First-principles data

With r2SCAN, we obtain for Ac2MnScS6 (P21/c) a sulfur 3p occupation number per atom of 4.7 and a barycentre of the filled part of the S 3p band referenced to the valence band edge E<sub>v</sub> of -2.40 eV. With r2SCAN, we obtain for USc2NbC4 (P2/m) a uranium 6d occupation number per atom of 3.0, a uranium 5f occupation number per atom of 2.6, an occupied U 5f band center relative to the Fermi level of -1.71 eV, a scandium 3d occupation number per atom of 1.7, a niobium 4d occupation number per atom of 3.7 and a carbon 2p occupation number per atom of 3.2. Calculations on Cs<sub>2</sub>TlInF<sub>6</sub> (Fm-3m, cubic) with r2SCAN yield an indium 5s occupation number per atom of 0.4, a barycentre of the filled part of the In 5s band referenced to the valence band edge E<sub>v</sub> of -5.57 eV, an indium 5p occupation number per atom of 0.6, a barycentre of the filled part of the In 5p band referenced to the valence band edge E<sub>v</sub> of -4.01 eV, a fluorine 2p occupation number per atom of 5.7 and a barycentre of the filled part of the F 2p band referenced to the valence band edge E<sub>v</sub> of -2.80 eV. Calculations on Sc<sub>4</sub>CoRh<sub>2</sub>Au (R-3m, rhombohedral) with r2SCAN yield a scandium 3d occupation number per atom of 1.8, an occupied Sc 3d band center relative to the Fermi level of -2.24 eV, a cobalt 3d occupation number per atom of 7.8, an occupied Co 3d band center relative to the Fermi level of -2.02 eV, a rhodium 4d occupation number per atom of 8.4 and an occupied Rh 4d band center relative to the Fermi level of -2.70 eV. Calculations on LaMn<sub>3</sub>Rh<sub>4</sub>O<sub>12</sub> (Im-3, cubic) with r²SCAN+U yield a lanthanum 5d occupation number per atom of 1.1, a barycentre of the filled part of the La 5d band referenced to the valence band edge E<sub>v</sub> of -4.62 eV, a lanthanum 4f occupation number per atom of 0.2, a barycentre of the filled part of the La 4f band referenced to the valence band edge E<sub>v</sub> of -2.95 eV, a manganese 3d occupation number per atom of 4.9 and a barycentre of the filled part of the Mn 3d band referenced to the valence band edge E<sub>v</sub> of -4.54 eV. With r2SCAN, we obtain for Sc<sub>3</sub>Mn<sub>2</sub>Co<sub>7</sub> (R-3m, rhombohedral) a scandium 3d occupation number per atom of 1.9, an occupied Sc 3d band center relative to the Fermi level of -2.18 eV, a manganese 3d occupation number per atom of 5.8, an occupied Mn 3d band center relative to the Fermi level of -2.36 eV, a cobalt 3d occupation number per atom of 7.8 and an occupied Co 3d band center relative to the Fermi level of -2.54 eV. Calculations on Al3 Ce1 Cu2 (P6/mmm) with r2SCAN yield a cerium 5d occupation number per atom of 2.5, an occupied Ce 5d band center relative to the Fermi level of -2.45 eV, a cerium 4f occupation number per atom of 1.1, an occupied Ce 4f band center relative to the Fermi level of -0.33 eV, a copper 3d occupation number per atom of 9.7 and an occupied Cu 3d band center relative to the Fermi level of -3.81 eV. Calculations on Fe<sub>5</sub>Co<sub>3</sub> (Pmmm, orthorhombic) with r2SCAN yield an iron 3d occupation number per atom of 6.7, an occupied Fe 3d band center relative to the Fermi level of -2.90 eV, a cobalt 3d occupation number per atom of 7.8 and an occupied Co 3d band center relative to the Fermi level of -2.71 eV. Calculations on HfRu5Al4 (P4/mmm) with r2SCAN yield a hafnium 5d occupation number per atom of 2.8, an occupied Hf 5d band center relative to the Fermi level of -2.71 eV, a ruthenium 4d occupation number per atom of 7.5, an occupied Ru 4d band center relative to the Fermi level of -2.11 eV, an aluminum 3p occupation number per atom of 2.0 and an occupied Al 3p band center relative to the Fermi level of -3.56 eV. Calculations on Y<sub>3</sub>AuC (Pnma, orthorhombic) with r2SCAN yield an yttrium 4d occupation number per atom of 2.0, a gold 5d occupation number per atom of 9.6, an occupied Au 5d band center relative to the Fermi level of -4.94 eV, a carbon 2p occupation number per atom of 3.4 and an occupied C 2p band center relative to the Fermi level of -1.97 eV. With r2SCAN, we obtain for Zr<sub>3</sub>Pd<sub>4</sub> (R-3, rhombohedral) a zirconium 4d occupation number per atom of 2.9, an occupied Zr 4d band center relative to the Fermi level of -2.61 eV, a palladium 4d occupation number per atom of 9.2 and an occupied Pd 4d band center relative to the Fermi level of -3.84 eV. Calculations on Mg<sub>4</sub>GaBi<sub>2</sub> (P1, triclinic) with r2SCAN yield a bismuth 6p occupation number per atom of 4.2 and an occupied Bi 6p band center relative to the Fermi level of -2.76 eV.